{"compound": "amorphous InGaZnO4", "system": "O atom (bonded to 1 In, 1 Ga and 2 Zn; 3.47 Å from the defect) at an O vacancy (charge 0; the missing O was bonded to 2 In, 1 Ga and 1 Zn; nearest metals In at 2.1 Å, Zn at 2.2 Å, In at 2.3 Å, Ga at 2.4 Å and Zn at 3.3 Å)", "method": "LAK on r²SCAN geometries", "remark": "such values missed their lab check; a learned potential made the glass", "¹⁷O NMR quadrupolar coupling parameter C_Q [MHz]": -2.35}
{"compound": "amorphous In-Ga-Zn-O (In:Ga:Zn = 1:2:1)", "system": "O atom (bonded to 2 In, 1 Ga and 1 Zn at 1.96 to 2.16 Å), no defects, quench #2", "method": "r2SCAN meta-GGA", "remark": "such values missed their lab check; a learned potential made the glass", "¹⁷O NMR quadrupolar coupling parameter C_Q [MHz]": 1.74, "quadrupolar asymmetry parameter ηQ": 0.80}
{"compound": "amorphous In-Zn-O with In:Zn = 1:2", "system": "O atom (bonded to 2 In and 2 Zn at 1.94 to 2.34 Å), no defects, quench #2", "method": "LAK on r²SCAN geometries", "remark": "such values missed their lab check; a learned potential made the glass; the sign means little, as η is near 1", "¹⁷O NMR quadrupolar coupling parameter C_Q [MHz]": -1.87}
{"compound": "amorphous In-Zn-O with In:Zn = 1:1", "system": "O atom (bonded to 1 In and 3 Zn; 2.74 Å from the defect) at interstitial H (charge -1; as H on metal; nearest metals Zn at 1.8 Å, In at 1.9 Å, Zn at 2.0 Å, Zn at 3.0 Å and In at 3.1 Å)", "method": "r2SCAN meta-GGA", "remark": "such values missed their lab check; a learned potential made the glass; it may ionize in a larger cell; usually not the lowest form at this charge; the sign means little, as η is near 1", "¹⁷O NMR quadrupolar coupling parameter C_Q [MHz]": 2.34, "quadrupolar asymmetry parameter ηQ": 0.94}